## gaseous Ga(Me-amd), name: (N,N'-dimethylacetamidinato)gallium
CCSD(T)//ωB97X-D3(BJ) results
remark: not checked against measurements; the ion is at best metastable
vertical detachment energy (VDE) of the structurally rearranged anion: 0.25 eV

## gaseous CuCp(NMe3), name: (cyclopentadienyl)(trimethylamine)copper
PBE0-D3(BJ)//ωB97X-D3(BJ) results
remark: not checked against measurements; the ion is at best metastable
vertical detachment energy of the anion (weakly bound fragments): 1.43 eV

## gaseous Mo(CO)(PH3), name: carbonyl(phosphine)molybdenum
PBE0-D3(BJ)//ωB97X-D3(BJ) results
remark: not checked against measurements
vertical detachment energy (VDE) of the structurally rearranged anion: 2.00 eV

## gaseous Rh(NH2)3, name: triamidorhodium
ωB97M-V//ωB97X-D3(BJ) results
remark: not checked against measurements; spin-contaminated
vertical photodetachment energy of the anion: 1.66 eV

## gaseous CHF2I, name: difluoroiodomethane
B2GP-PLYP-D3(BJ)//ωB97X-D3(BJ) results
remark: not checked against measurements; an electronic state is unsure
vertical detachment energy of the anion (weakly bound fragments): 3.36 eV

## gaseous FeI, name: iron monoiodide
PBE0-D3(BJ)//ωB97X-D3(BJ) results
remark: not checked against measurements; probably a little low, as the bonds to iodine come out too short
vertical photodetachment energy of the anion: 1.69 eV

## gaseous IrCl2Br2, name: dibromodichloroiridium
CCSD(T)//ωB97X-D3(BJ) results
remark: not checked against measurements
vertical photodetachment energy of the anion: 4.65 eV

## gaseous GeMe3Cl, name: chlorotrimethylgermane
B2GP-PLYP-D3(BJ)//ωB97X-D3(BJ) results
remark: not checked against measurements; the ion is at best metastable
vertical detachment energy of the anion (weakly bound fragments): 3.33 eV